With r2SCAN, we obtain for the (211) facet of A15 Nb3Pt a work function φ of 4.00 eV.
Calculations on the (12-1) facet of Co4Fe7Ga (P-1) with r2SCAN yield a work function φ of 4.82 eV.
Calculations on the (30-31) facet of α2-AlTi3 with r2SCAN yield a work function φ of 3.88 eV.
With r2SCAN, we obtain for the (110) surface of Fe5Ni2 (I4/mmm) a work function φ of 4.84 eV.
With r2SCAN, we obtain for the (114) facet of Ga2Ti (I4_1/amd) a work function φ of 4.38 eV.
Calculations on the (10-10) facet of AlC3Ta4 MAX phase with r2SCAN yield a work function φ of 3.79 eV.
Calculations on the (10-11) surface of ZrTa2B6 (P6/mmm) with r2SCAN yield a work function φ of 3.59 eV.
Calculations on the (130) facet of C2Cr2V (Cmcm) (non-spin-polarized) with PBEsol yield a work function φ of 4.54 eV.
With r2SCAN, we obtain for the (131) facet of B3FeTa (Cmcm) a work function φ of 4.59 eV.
With r2SCAN, we obtain for the (011) facet of CuFe2Ge2 (Pmma) a work function φ of 4.80 eV.
With r2SCAN, we obtain for the (211) facet of La12Ni6Te (Im-3) (non-spin-polarized) a work function φ of 2.67 eV.
With r2SCAN, we obtain for the (10-12) facet of HfRh3Zr2 (P-3m1) a work function φ of 3.88 eV.
Calculations on the (012) facet of AlS2Sm4 (Cmcm) with r²SCAN+rVV10 yield a work function φ of 3.58 eV.
Calculations on the (021) facet of Ge5Pt3Sm2 (Ibam) with r2SCAN yield a work function φ of 4.24 eV.
With r2SCAN, we obtain for the (201) facet of ErPtSi (Pnma) a work function φ of 3.64 eV.
With r2SCAN, we obtain for the (111) facet of MnP-type PtSi a work function φ of 5.14 eV. Measurements on PtSi (Pnma) find a work function of 5.4 eV (300 K).
With r2SCAN, we obtain for the (213) surface of Y3ZnIn2 (P4/mmm) a work function φ of 3.36 eV.
With r2SCAN, we obtain for the (310) surface of antiperovskite Mn3RhN (Pm-3m) a work function φ of 3.91 eV.
Calculations on the (10-10) facet of C2GaTi3 MAX phase with r2SCAN yield a work function φ of 3.86 eV.
With r²SCAN+rVV10, we obtain for the (001) facet of CCaFe (P4/nmm) a work function φ of 3.68 eV.
With r2SCAN, we obtain for the (110) facet of AlW2 (I4/mmm) a work function φ of 5.04 eV.
Calculations on the (110) facet of Au4MgPd4 (I4/mmm) with r2SCAN yield a work function φ of 5.03 eV.
With r²SCAN+rVV10, we obtain for the (010) surface of GdCrB4 (Pbam) a work function φ of 4.11 eV.
With r2SCAN, we obtain for the (01-11) surface of V2Mn4Al3 (P-3m1) a work function φ of 3.88 eV.